| Formula | Space group | System | Theory | Remark | v<sub>F</sub> (Fermi-surface average) [×10⁵ m/s] |
|---|---|---|---|---|---|
| RbBi2 | Fd-3m | r2SCAN structure | DFT (PBEsol) | without dispersion, so weakly bound layers or chains may lie too far apart | 11.1 |